amorphous In-Ga-Zn-O (In:Ga:Zn = 3:2:1), Ga atom (bonded to 4 O; 2.85 Å from the defect) at interstitial H (charge -1; as a hydroxyl; nearest metals In at 2.6 Å, Ga at 2.6 Å, In at 2.6 Å, In at 2.6 Å and Ga at 2.9 Å) / HSE06 on r2SCAN geometries (remark: such values missed their lab check; a learned potential made the glass; it may ionize in a larger cell; metals trap two of the electrons, and in HSE06 such forms are almost never as stable as charge +1; the sign means little, as η is near 1) / quadrupole coupling C_Q of ⁷¹Ga 19.5 MHz
amorphous InGaO_x (In/Ga = 1/2), Ga atom (bonded to 4 O at 1.82 to 1.86 Å), sample 7, generated by quenching, no defect introduced / HSE06 on r2SCAN geometries (remark: such values missed their lab check; a learned potential made the glass) / quadrupole coupling C_Q of ⁷¹Ga 12.7 MHz
amorphous Ga-Zn oxide (Ga:Zn = 2:1), Ga atom (bonded to 4 O; 3.73 Å from the defect) at interstitial H (charge -1; as H on metal; nearest metals Ga at 1.5 Å, Ga at 2.6 Å, Ga at 2.8 Å, Ga at 3.1 Å and Zn at 3.1 Å) / HSE06 on r2SCAN geometries (remark: such values missed their lab check; a learned potential made the glass; usually not the lowest form at this charge; includes a lasting rearrangement of the glass) / quadrupole coupling C_Q of ⁷¹Ga 16.6 MHz
amorphous In-Ga-Zn-O (In:Ga:Zn = 4:1:1), Ga atom (bonded to 4 O; 3.49 Å from the defect) at interstitial H (charge -1; as a hydroxyl; nearest metals Zn at 2.3 Å, In at 2.6 Å, In at 2.6 Å, Zn at 2.9 Å and In at 3.0 Å) / LAK on r2SCAN geometries (remark: such values missed their lab check; a learned potential made the glass; it may ionize in a larger cell; metals trap two of the electrons, and in HSE06 such forms are almost never as stable as charge +1) / quadrupole coupling C_Q of ⁷¹Ga -5.9 MHz
amorphous GaZnO_x (Ga/Zn = 5/1), Ga atom (bonded to 4 O; 3.14 Å from the defect) at an O vacancy (charge 0; the missing O was bonded to 3 Ga; nearest metals Ga at 1.5 Å, Ga at 1.6 Å, Ga at 2.2 Å, Ga at 3.1 Å and Zn at 3.5 Å) / HSE06 on r2SCAN geometries (remark: such values missed their lab check; a learned potential made the glass) / quadrupole coupling C_Q of ⁷¹Ga 10.1 MHz
amorphous Ga-Zn oxide (Ga:Zn = 1:1), Ga atom (bonded to 4 O at 1.82 to 1.86 Å), defect-free, quenched sample 4 / r2SCAN (remark: such values missed their lab check; a learned potential made the glass; the sign means little, as η is near 1) / quadrupole coupling C_Q of ⁷¹Ga 9.9 MHz / field-gradient asymmetry η 0.95
amorphous In-Ga-Zn-O (In:Ga:Zn = 1:4:1), Ga atom (bonded to 5 O at 1.84 to 2.18 Å), sample 3, generated by quenching, no defect introduced / HSE06 on r2SCAN geometries (remark: such values missed their lab check; a learned potential made the glass) / quadrupole coupling C_Q of ⁷¹Ga 17.1 MHz
amorphous InGaO_x (In/Ga = 1/1), Ga atom (neighbours O at 1.88, 1.90, 1.91 and 2.03 Å; H at 1.67 Å; nearest metal In at 2.94 Å; 1.67 Å from the defect) at an O vacancy with one H 2.1 Å away (charge -1; as H on metal; the missing O was bonded to 1 In and 2 Ga; the metals nearest to the vacant site are Ga at 1.4 Å, In at 1.7 Å, Ga at 2.5 Å, Ga at 3.4 Å and Ga at 3.4 Å) / r2SCAN (remark: such values missed their lab check; a learned potential made the glass; the structure isn't a minimum in HSE06; metals trap two of the electrons, and in HSE06 such forms are almost never as stable as charge +1) / quadrupole coupling C_Q of ⁷¹Ga 19.0 MHz / field-gradient asymmetry η 0.51
amorphous In-Ga-Zn-O (In:Ga:Zn = 1:3:2), Ga atom (bonded to 4 O; 3.38 Å from the defect) at an O vacancy with one H 2.6 Å away (charge -1; as H on metal; the missing O was bonded to 1 Ga and 3 Zn; the metals nearest to the vacant site are Ga at 1.5 Å, Zn at 1.7 Å, Zn at 1.8 Å, Zn at 3.0 Å and Ga at 3.3 Å) / r2SCAN (remark: such values missed their lab check; a learned potential made the glass; metals trap two of the electrons, and in HSE06 such forms are almost never as stable as charge +1) / quadrupole coupling C_Q of ⁷¹Ga -22.5 MHz / field-gradient asymmetry η 0.26
amorphous In-Ga oxide (In:Ga = 1:5), Ga atom (bonded to 4 O; 2.31 Å from the defect) at interstitial H (charge +1; as a hydroxyl; nearest metals Ga at 2.3 Å, In at 2.4 Å, Ga at 2.5 Å, In at 2.7 Å and Ga at 2.8 Å) / HSE06 on r2SCAN geometries (remark: such values missed their lab check; a learned potential made the glass) / quadrupole coupling C_Q of ⁷¹Ga 28.0 MHz
amorphous InGaO_x (In/Ga = 2/1), Ga atom (bonded to 5 O; 2.45 Å from the defect) at interstitial H (charge +1; as a hydroxyl; nearest metals In at 2.3 Å, Ga at 2.4 Å, Ga at 2.7 Å, In at 3.0 Å and In at 3.2 Å) / r2SCAN (remark: such values missed their lab check; a learned potential made the glass) / quadrupole coupling C_Q of ⁷¹Ga -17.4 MHz / field-gradient asymmetry η 0.85
amorphous In-Ga-Zn-O (In:Ga:Zn = 1:1:2), Ga atom (bonded to 5 O; 3.56 Å from the defect) at interstitial H (charge -1; as H on metal; nearest metals Zn at 1.7 Å, Ga at 1.7 Å, Zn at 2.6 Å, Ga at 3.2 Å and In at 3.3 Å) / r2SCAN (remark: such values missed their lab check; a learned potential made the glass; usually not the lowest form at this charge; includes a lasting rearrangement of the glass) / quadrupole coupling C_Q of ⁷¹Ga -3.8 MHz / field-gradient asymmetry η 0.81